First-principles data

Task: estimate the r2SCAN+rVV10 result for triclinic C30H28N6NiO4S2 (P-1, no. 2).
Answer: effective electron mass at 5° to the a direction 2.3 m_0 and conduction-band effective mass 13° off the ac-plane normal 17 m_0